PdSc3O6 [R-3]
functional: r2SCAN
volume: 11.9 Å³ per atom

NbWFe4 [F-43m]
functional: r2SCAN
permittivity at 633 nm (ε1): 3.7
permittivity at 633 nm (ε2): 33

VGe [P213]
functional: r2SCAN
elastic constant (C11): 286 GPa
elastic constant (C12): 109 GPa
elastic constant (C44): 70.8 GPa

Rh2Zn6Ga [C2/m]
functional: r2SCAN
plasma frequency: 5.83 eV
rms Fermi velocity: 7.89 ×10⁵ m/s
resistivity times mean free path: 11.8 ×10⁻¹⁶ Ω m²
lowest plasma frequency: 4.94 eV
highest plasma frequency: 7.15 eV
resistivity times mean free path along best axis: 8.47 ×10⁻¹⁶ Ω m²